First-principles data

Q: What does HSE06 hybrid DFT give for Fe at the Si position (Fe(Si)) in 3C-SiC in No. 216 (3C polytype, charge 0, spin 2, about C3v symmetry, nucleus: C with 3 Si at 1.86 to 1.89 Å and 1 Fe at 1.97 Å, 1.97 Å from the atom with the most spin, mean of 3 alike) (remark: may be spin-contaminated)?
A: The principal ¹³C hyperfine value (smallest in size) is -0.14 MHz, the principal ¹³C hyperfine value (middle in size) is 1.88 MHz, the principal ¹³C hyperfine value (largest in size) is 11.2 MHz and the core-polarization part of the isotropic ¹³C hyperfine coupling is -2.55 MHz.

Q: What does HSE06 hybrid DFT give for a substitutional Zn dopant (Zn(C)) in C in No. 227 (charge -1, spin 1/2, about C3v symmetry, nucleus: C with 4 C at 1.53 to 1.55 Å, 5.28 Å from the atom with the most spin, mean of 3 alike)?
A: The principal ¹³C hyperfine value (smallest in size) is 5.63 MHz, the principal ¹³C hyperfine value (middle in size) is 5.76 MHz, the principal ¹³C hyperfine value (largest in size) is 9.31 MHz and the core-polarization part of the isotropic ¹³C hyperfine coupling is -1.00 MHz.

Task: estimate the HSE06 hybrid DFT result for C on O's site next to Zn on Ga's site in β-Ga2O3 in C2/m (charge 0, spin 1/2, on the Ga site with 4 O at a mean 1.84 Å and the O site with 3 Ga at a mean 1.87 Å, about C1 symmetry, nucleus: C with 1 O at 1.46 Å, 2 Ga at 1.99 to 2.00 Å and 1 Zn at 2.15 Å, part of the defect and with the most spin).
Answer: principal ¹³C hyperfine value (smallest in size) 11.0 MHz, principal ¹³C hyperfine value (middle in size) 16.2 MHz, principal ¹³C hyperfine value (largest in size) 210 MHz and core-polarization part of the isotropic ¹³C hyperfine coupling -75.3 MHz

Q: What does HSE06 hybrid DFT give for a C–Ti defect pair (C(O)–Ti(Hf)) in ordered Hf0.5Zr0.5O2 in No. 7 (polar orthorhombic phase, Hf and Zr in alternate (001) planes, charge +1, spin 1/2, on the O site with 2 Hf and 1 Zr at a mean 2.11 Å, about C1 symmetry, nucleus: C with 1 O at 1.38 Å, 1 Ti at 2.02 Å, 1 Hf at 2.29 Å and 2 Zr at 2.59 to 2.94 Å, part of the defect and with the most spin) (remark: this charge is never the stable one)?
A: The principal ¹³C hyperfine value (smallest in size) is -9.03 MHz, the principal ¹³C hyperfine value (middle in size) is -20.9 MHz, the principal ¹³C hyperfine value (largest in size) is 147 MHz and the core-polarization part of the isotropic ¹³C hyperfine coupling is -64.7 MHz.

Task: estimate the HSE06 hybrid DFT result for a C–O defect pair (C(N)–O(N)) in h-BN in No. 194 (at the measured lattice, charge +1, spin 1/2, about Cs symmetry, nucleus: C with 3 B at 1.49 to 1.52 Å, part of the defect and with the most spin).
Answer: principal ¹³C hyperfine value (smallest in size) -24.6 MHz, principal ¹³C hyperfine value (middle in size) -24.7 MHz, principal ¹³C hyperfine value (largest in size) 137 MHz and core-polarization part of the isotropic ¹³C hyperfine coupling -60.0 MHz

Q: What does HSE06 hybrid DFT give for a C–Y defect pair (C(O)–Y(Zr)) in monoclinic ZrO2 in No. 14 (charge 0, spin 1/2, on the O site with 3 Zr at a mean 2.09 Å, about C1 symmetry, nucleus: C with 1 O at 1.44 Å, 2 Zr at 2.15 to 2.25 Å and 1 Y at 2.87 Å, part of the defect and with the most spin)?
A: The principal ¹³C hyperfine value (smallest in size) is 8.63 MHz, the principal ¹³C hyperfine value (middle in size) is 16.1 MHz, the principal ¹³C hyperfine value (largest in size) is 199 MHz and the core-polarization part of the isotropic ¹³C hyperfine coupling is -71.2 MHz.

Q: What does HSE06 hybrid DFT give for a C–La defect pair (C(Al)–La(Al)) in α-Al2O3 (charge -2, spin 1/2, about C1 symmetry, nucleus: C with 2 O at 1.41 to 1.43 Å, 1 Al at 2.11 Å and 1 La at 2.78 Å, part of the defect and with the most spin)?
A: The principal ¹³C hyperfine value (smallest in size) is 159 MHz, the principal ¹³C hyperfine value (middle in size) is 163 MHz, the principal ¹³C hyperfine value (largest in size) is 414 MHz and the core-polarization part of the isotropic ¹³C hyperfine coupling is -91.4 MHz.